Task: estimate the r2SCAN meta-GGA result for Ga3AlP4 (Cm).
Answer: d_min(Ga–first shell) 2.361 Å and largest Ga–ligand distance in the first coordination shell 2.364 Å

Q: What does DFT (PBE) give for monoclinic AlGa5N6 (Cm, no. 8)?
A: The d_min(Ga–first shell) is 1.957 Å and the largest Ga–ligand distance in the first coordination shell is 1.990 Å.

Q: What does r2SCAN meta-GGA give for monoclinic AlAsGaP (Cm, no. 8)?
A: The d_min(Ga–first shell) is 2.361 Å and the largest Ga–ligand distance in the first coordination shell is 2.455 Å.

Q: What does DFT (PBE) give for monoclinic Al3Ga2InN6 (Cm, no. 8)?
A: The d_min(Ga–first shell) is 1.938 Å and the largest Ga–ligand distance in the first coordination shell is 2.045 Å.

Task: estimate the DFT (PBEsol) result for tetragonal AlCdGaS4 (I-4, no. 82) (remark: doubtful).
Answer: d_min(Ga–first shell) 2.304 Å and largest Ga–ligand distance in the first coordination shell 2.304 Å